Simulation summary

Task: estimate the r2SCAN meta-GGA result for an interstitial N atom neighboring a P-for-C substitution (N_{i}–P_{C}) in 4H-silicon carbide (4H polytype, charge 0, C1 symmetry, further mode above the host's phonon bands: the only one, largest on a C with 4 Si as neighbours).
Answer: harmonic wavenumber 992 cm-1

Task: estimate the r2SCAN meta-GGA result for a Ga atom (bonded to 4 O at 1.82 to 1.85 Å) in low-density amorphous structure of InGaZnO4 at 5.53 grams per cubic centimetre (undefected host, quenched structure no. 7) (remark: such values missed their lab check; a learned potential made the glass).
Answer: quadrupole coupling C_Q of ⁷¹Ga -7.1 MHz and field-gradient asymmetry η 0.23

Q: What does HSE06 hybrid DFT give for indium-doped wurtzite AlN (4.17% of cation sites) (stress-free, Al46In2N48 SQS supercell, one configuration)?
A: The static permittivity perpendicular to c (at fixed strain) is 7.87 and the static permittivity along c (at fixed strain) is 9.28.

Q: What does rev-vdW-DF2 give for Al(hfac)I adsorbed on Al-terminated θ-CuAl2(001) (hfac: hexafluoroacetylacetonate)?
A: The longest C-C bond length within the adsorbate is 1.53 Å and the longest C-F bond length within the adsorbate is 1.37 Å.